Simulation summary

* Y₂Ru₃CoSi₄ (space group P4̄m2), Ir substituting for Co, 1 out of 4: AM05 (remark: doubtful: it includes the strain energy of another functional's geometry) substitutional energy -0.88 eV
* PdSnF₆ (space group P3̄1c), Bi substituting for Pd, 1 out of 6: r²SCAN+rVV10 substitutional energy -4.83 eV
* Zr4GaPN2 (space group P-6m2), C substituting for N, 1 in 8: MACE-MPA-0 (machine-learned potential) substitutional energy 1.46 eV
* NaAlPb2O6 (space group R3), Li substituting for Na, 1 in 4: GGA-PBEsol substitutional energy -0.61 eV